First-principles data

Within PBEsol, Sc$_{4}$Pd$_{3}$PtZn$_{2}$ (Cm) is found to have a polycrystalline P-wave velocity of 4.745 km s⁻¹, an aggregate shear-wave velocity V$_{S}$ of 2.264 km s⁻¹ and a Θ$_{D}$ (elastic) of 291.5 K.
Within PET-OMat-S (machine-learned potential), PtGaGe (F-43m) is found to have a polycrystalline P-wave velocity of 3.682 km s⁻¹, an aggregate shear-wave velocity V$_{S}$ of 1.424 km s⁻¹ and a Θ$_{D}$ (elastic) of 182.3 K.
Zn$_{2}$Cd$_{2}$SSe$_{2}$Te (Amm2) was studied in PBEsol, where its polycrystalline P-wave velocity equals 3.891 km s⁻¹, its aggregate shear-wave velocity V$_{S}$ equals 1.927 km s⁻¹ and its Θ$_{D}$ (elastic) equals 218.4 K.
ordered Ta$_{0.25}$Nb$_{0.75}$C (Pm-3m) was studied in MACE-MPA-0 (machine-learned potential), where its polycrystalline P-wave velocity equals 8.046 km s⁻¹, its aggregate shear-wave velocity V$_{S}$ equals 4.510 km s⁻¹ and its Θ$_{D}$ (elastic) equals 664.8 K.
Mg$_{2}$Ge$_{2}$PN$_{3}$ (C2) was studied in r2SCAN, where its polycrystalline P-wave velocity equals 7.227 km s⁻¹, its aggregate shear-wave velocity V$_{S}$ equals 3.981 km s⁻¹ and its Θ$_{D}$ (elastic) equals 551.2 K.
Nb$_{3}$Ti$_{2}$Mo (Amm2) was studied in PBEsol, where its polycrystalline P-wave velocity equals 5.141 km s⁻¹, its aggregate shear-wave velocity V$_{S}$ equals 1.960 km s⁻¹ and its Θ$_{D}$ (elastic) equals 259.1 K.
Within PET-MAD-S 1.6 (machine-learned potential), ScCu$_{4}$Al (F-43m) is found to have a polycrystalline P-wave velocity of 5.423 km s⁻¹, an aggregate shear-wave velocity V$_{S}$ of 3.004 km s⁻¹ and a Θ$_{D}$ (elastic) of 417.0 K.
Within PET-MAD-S 1.6 (machine-learned potential), HfTaAl$_{4}$ (F-43m) is found to have a polycrystalline P-wave velocity of 5.898 km s⁻¹, an aggregate shear-wave velocity V$_{S}$ of 3.667 km s⁻¹ and a Θ$_{D}$ (elastic) of 476.1 K.
Gd$_{2}$Mn$_{2}$Si$_{5}$Ge (Amm2) was studied in r2SCAN, where its polycrystalline P-wave velocity equals 5.156 km s⁻¹, its aggregate shear-wave velocity V$_{S}$ equals 2.848 km s⁻¹ and its Θ$_{D}$ (elastic) equals 368.9 K.
Within PET-MAD-S 1.6 (machine-learned potential), LaAlBr$_{6}$ (Fm-3m) is found to have a polycrystalline P-wave velocity of 4.044 km s⁻¹, an aggregate shear-wave velocity V$_{S}$ of 2.171 km s⁻¹ and a Θ$_{D}$ (elastic) of 211.4 K.
HfMnRuRh (F-43m) was studied in PET-OMat-S (machine-learned potential), where its polycrystalline P-wave velocity equals 4.834 km s⁻¹, its aggregate shear-wave velocity V$_{S}$ equals 2.544 km s⁻¹ and its Θ$_{D}$ (elastic) equals 339.7 K.
CaCdCu$_{4}$O$_{6}$ (Pmm2) was studied in PBEsol, where its polycrystalline P-wave velocity equals 4.447 km s⁻¹, its aggregate shear-wave velocity V$_{S}$ equals 2.182 km s⁻¹ and its Θ$_{D}$ (elastic) equals 319.4 K.